r²SCAN gives Hf₂TcOs (Fm-3m) a density of 15.74 g/cm³, an energy above competing phases of -16 meV/atom, a cohesive energy of 7.48 eV/atom and a states at Fermi level of 0.67 per eV per atom. r²SCAN predicts that Cs₂NaScH₆ (Fm-3m) has a density of 3.09 g/cm³, an energy above competing phases of 21 meV/atom and a cohesive energy of 2.43 eV/atom. PBE gives B2 CoGa (Pm-3m) a density of 8.90 g/cm³, an energy above competing phases of -54 meV/atom, a cohesive energy of 4.08 eV/atom and a states at Fermi level of 0.36 per eV per atom. r²SCAN predicts that LiLa₂NiO₅ (Ima2) has a density of 6.10 g/cm³, an energy above competing phases of 55 meV/atom and a cohesive energy of 5.86 eV/atom. r²SCAN predicts that Mn2Ir4ZnGa (R-3m) has a density of 15.33 g/cm³, an energy above competing phases of 9 meV/atom, a cohesive energy of 5.34 eV/atom and a states at Fermi level of 0.47 per eV per atom. r²SCAN predicts that MnCoAs (P4/nmm) has a density of 7.57 g/cm³, a cohesive energy of 3.94 eV/atom and a states at Fermi level of 0.466 per eV per atom. r²SCAN predicts that Sr2Cu3O4Cl2 (I4/mmm) has a density of 4.39 g/cm³, an energy above competing phases of 20 meV/atom and a cohesive energy of 4.43 eV/atom. r²SCAN predicts that NbRh₃B (Pm-3m) has a density of 10.12 g/cm³, an energy above competing phases of 264 meV/atom, a cohesive energy of 6.09 eV/atom and a states at Fermi level of 0.79 per eV per atom. r²SCAN predicts that sodium aurate (C2/m) has a density of 7.84 g/cm³, an energy above competing phases of 9 meV/atom and a cohesive energy of 3.44 eV/atom. r²SCAN predicts that A-site-ordered perovskite LaCu₃Ru₄O₁₂ has a density of 7.37 g/cm³, an energy above competing phases of 5 meV/atom, a cohesive energy of 5.12 eV/atom and a states at Fermi level of 0.36 per eV per atom. r²SCAN predicts that NiMn₃S₆ (P-31c) has a density of 4.05 g/cm³, an energy above competing phases of 45 meV/atom, a cohesive energy of 3.97 eV/atom and a states at Fermi level of 0.33 per eV per atom. r2SCAN+rVV10 gives ZnBeGe2N4 (P-42m) a density of 5.63 g/cm³, an energy above competing phases of 63 meV/atom and a cohesive energy of 4.66 eV/atom. r²SCAN gives xenotime-type dysprosium orthoarsenate a density of 6.38 g/cm³ and an energy above competing phases of -237 meV/atom. r²SCAN predicts that Li₂MgGe (Pmmn) has a density of 2.69 g/cm³, an energy above competing phases of 32 meV/atom, a cohesive energy of 2.54 eV/atom and a states at Fermi level of 0.15 per eV per atom. r2SCAN+U gives manganese cobaltite (I-4) a density of 4.24 g/cm³ and an energy above competing phases of 263 meV/atom. r²SCAN gives orthorhombic yttrium nickelate perovskite a density of 6.18 g/cm³, an energy above competing phases of -52 meV/atom and a cohesive energy of 5.98 eV/atom. r²SCAN predicts that TlYb₂AsTe₄ (Cmm2) has a density of 7.49 g/cm³ and a cohesive energy of 3.23 eV/atom. PBE gives MnFe3Co2Si2 (P-4m2) a density of 7.49 g/cm³, an energy above competing phases of 9 meV/atom, a cohesive energy of 5.09 eV/atom and a states at Fermi level of 0.55 per eV per atom. r2SCAN+rVV10 predicts that rock-salt yttrium monoantimonide (Fm-3m) has a density of 5.92 g/cm³, an energy above competing phases of -293 meV/atom, a cohesive energy of 4.97 eV/atom and a states at Fermi level of 0.11 per eV per atom. In experiments on it, the density is 5.97 g/cm³ (cubic) and the cohesive energy is 4.72 eV per atom (heats of formation). PBE gives BaTe₂O₆ (Cmcm) a density of 5.86 g/cm³, an energy above competing phases of 8 meV/atom and a cohesive energy of 4.33 eV/atom. r²SCAN predicts that BeAlF₅ (I-4) has a density of 3.18 g/cm³, an energy above competing phases of 21 meV/atom and a cohesive energy of 5.38 eV/atom. r2SCAN+rVV10 predicts that cubic cesium calcium tribromide has a density of 3.79 g/cm³, an energy above competing phases of -14 meV/atom and a cohesive energy of 3.74 eV/atom. Experiment gives CsCaBr3 (Pm-3m) a density of 3.72 g/cm³ (Eu2+-doped). r²SCAN predicts that NaCu₂W₂Cl₉ (P-6) has a density of 4.26 g/cm³, an energy above competing phases of 70 meV/atom and a cohesive energy of 3.60 eV/atom. r²SCAN gives HfCo₆ (P-6m2) a density of 10.33 g/cm³, a cohesive energy of 5.04 eV/atom and a states at Fermi level of 0.59 per eV per atom. r²SCAN gives KLiCa₂F₆ (Pmc2₁) a density of 2.38 g/cm³ and a cohesive energy of 4.87 eV/atom. r²SCAN predicts that Ce₄NiPbSb₃ (Immm) has a density of 7.15 g/cm³, an energy above competing phases of 61 meV/atom, a cohesive energy of 4.50 eV/atom and a states at Fermi level of 0.83 per eV per atom. r²SCAN predicts that NaMgP (P4/nmm) has a density of 2.04 g/cm³, an energy above competing phases of -100 meV/atom and a cohesive energy of 2.82 eV/atom. r2SCAN+rVV10 predicts that ReTcBr₈ (Pc) has a density of 5.41 g/cm³, an energy above competing phases of 13 meV/atom and a cohesive energy of 3.12 eV/atom. r2SCAN+rVV10 gives RbBiZrS₄ (Pnma) a density of 4.74 g/cm³, an energy above competing phases of 8 meV/atom and a cohesive energy of 4.41 eV/atom. r2SCAN+rVV10 gives NaBeP (P4/nmm) a density of 2.24 g/cm³, an energy above competing phases of 20 meV/atom and a cohesive energy of 3.42 eV/atom. r²SCAN predicts that alpha-PbSnF4 (P4/nmm) has a density of 6.84 g/cm³, an energy above competing phases of 4 meV/atom and a cohesive energy of 4.09 eV/atom. Measurements on it find a density of 6.57 g/cm³ (tetragonal, X-ray density). r²SCAN predicts that AgTi₃S₆ (P-31c) has a density of 3.76 g/cm³, an energy above competing phases of 1 meV/atom, a cohesive energy of 4.82 eV/atom and a states at Fermi level of 0.41 per eV per atom.